TiBr4 (#15), (001) biaxial strain, ε = +2.4% by r2SCAN+D3(BJ) => maximum first-shell Ti–neighbour separation r_max 2.738 angstrom, lattice strain perpendicular to the (001) planes -0.734 %
NbHfEuKO6 (#216) by hybrid DFT (HSE06) => largest atomic spin magnetic moment 6.882 μ_B
MoSeTe (#187) by PBE+D3(BJ) => directional harmonic mean hole mass ⟨1/mh*⟩⁻¹ 0.797 m_e, G_VRH 40.95 GPa, Hill-averaged Young's modulus 97.01 GPa, elastic constant C11 158.7 GPa, elastic constant C12 33.92 GPa
zinc-blende CdO by DFT (r2SCAN) => formation enthalpy -1.2 eV per atom; vs experiment: CdO (monteponite, Fm-3m): formation enthalpy = -61.7 kcal/mol (298 K)
Rh6ScC2Se2 (#6), (010) biaxial strain, ε = +1% by PET-MAD-S 1.6 (machine-learned potential) => V/N 15 Å³/atom
Ti2Zr3Hf3O16 (#5) by SevenNet-l3i5 (machine-learned potential) => G_VRH 49.68 GPa, Hill-averaged Young's modulus 136.5 GPa
ScPO4 (#82) by DFT (PBEsol) => lowest Γ-point phonon frequency excluding acoustic modes (imaginary reported as negative) 14.80 cm^-1, relative permittivity εr (electronic contribution, averaged over directions) 2.290, polarization-averaged long-wavelength refractive index 1.513, double refraction (ne − no) 0.000
ordered Hf0.6Zr0.4C (#166), under uniaxial strain of +1% in the [0001] direction by DFT (PBE) => DOS near EF (about ±0.2 eV) 0.143 states/eV per atom, strain energy per atom 1.646 meV/atom, stress along the uniaxial loading direction (positive for tension) 4.205 GPa
SnPb8Si (Cm) by DFT (PBE) => DOS near EF (about ±0.2 eV) 0.236 states/eV per atom
InScSiS (#156) by RPBE => mean Fermi velocity ⟨vF⟩ 2.531 10⁵ m/s
SnHfS4 (#164), under uniaxial strain of +1% in the [11-20] direction by PBE+D3(BJ) => lattice parameter a 3.640 angstrom, lattice parameter c 11.57 angstrom, theoretical density 5.291 g/cc, avg. NN distance rNN 2.557 angstrom, shortest S nearest-neighbour distance 2.545 angstrom, maximum first-shell S–neighbour separation r_max 2.582 angstrom
Al3Zr3C5 (#194) by DFT (r2SCAN) => V/N 12 Å³/atom